[r2SCAN+rVV10 with HSE06 band edges] LaN (100) on top of PtGeSe (010): VBM of the film relative to the substrate = 0.21 eV, CBM of the film relative to the substrate = -0.04 eV
[r2SCAN with HSE06 band edges] Zr5Si3 on top of GaSb (110) (remark: this method failed a lab check: a barrier's change between two contacts on one III–V crystal; this method failed a lab check: a barrier's change between two nitrides or other such compounds on Si or Ge): n-SBH = 0.22 eV, p-SBH = 0.32 eV
[r2SCAN+rVV10] Pm-3m LaB6(111) on Im-3m V(100): ideal work of separation = 2.83 J/m^2, shortest nearest-neighbor distance across the interface = 2.07 Å, work function of the film minus that of the substrate = 0.09 eV
[r2SCAN with HSE06 band edges] RhPb2 on AlGaSb2(001) (remark: this method failed its lab check): n-SBH = 0.53 eV, p-SBH = 0.32 eV